Computed values

## BNbO4 (space group F-43m), +1% biaxial strain in the (001) plane
TASK results
calculated minimum direct energy gap: 5.518 eV

## PbSi$_4$C (space group Imm2, No. 44), -3.6% uniaxial strain along [010], other dimensions held
r2SCAN meta-GGA results
lowest zone-centre optic mode frequency (negative when imaginary): 67.07 1/cm

## ordered MgSe$_{0.5}$Te$_{0.5}$ (space group I-42d, No. 122)
PET-OMat-S+D3(BJ) (machine-learned potential) results
Tr(κ$_L$)/3 at 300 K: 6.640 W m⁻¹ K⁻¹
κ$_{lat}$ ⊥ c at 300 K: 6.680 W m⁻¹ K⁻¹
c-axis κ$_{lat}$ at 300 K: 6.559 W m⁻¹ K⁻¹
isotopically pure lattice thermal conductivity κ$_{pure}$ at 300 K, averaged over x, y and z: 6.833 W m⁻¹ K⁻¹

## PdAl (space group Pmmn, No. 59)
r2SCAN meta-GGA results
lowest zone-centre optic mode frequency (negative when imaginary): 98.31 1/cm

## In4NAs2Sb (space group I-4)
DFT (PBEsol) results
lowest zone-centre optic mode frequency (negative when imaginary): 46.93 1/cm

## Ba$_2$ZnPb (space group Fm-3m, No. 225)
PBEsol+D3(BJ) results
longitudinal wave speed c$_L$ in a polycrystal: 3.098 km s⁻¹
transverse acoustic velocity v$_T$ in polycrystalline form: 1.765 km s⁻¹
elastic Debye temperature θ$_D$: 181.6 K

## Pt$_7$Cu (space group Fm-3m, No. 225)
PET-OMat-S (machine-learned potential) results
E$_{form}$: -0.07 eV/atom

## BaSrBiSbO$_6$ (space group Cm, No. 8)
HSE06 hybrid DFT results
calculated energy band gap: 2.97 eV